{"compound": "clean Ge(100)-p(2×2) with buckled dimers", "system": "surface Ge atom (bonded to 3 Ge, and to Si of the adsorbate; 0.5 Å below the adsorbate-free surface's top heavy atom) beside the adsorbed product of the step SiH(NMe2)3 → SiH(NMe2)2* + NMe2*, coverage 0.78 per nm²", "method": "r2SCAN ΔSCF on r2SCAN+rVV10 geometries", "remark": "its lab check passed, but had no case like this; a 3p hole stands in for the 3d one; the product may have lower forms", "Ge 3d5/2 binding energy (referenced to the vacuum level of the adsorbate-free surface, calibrated to one measured line) [eV]": 33.89, "EB(Ge 3d5/2) − EB(substrate Ge 3d5/2) [eV]": 0.10, "ΔBE_initial(Ge 3d5/2) vs. substrate peak [eV]": 0.02, "final-state contribution to the Ge 3d5/2 core-level shift relative to the substrate peak [eV]": 0.08}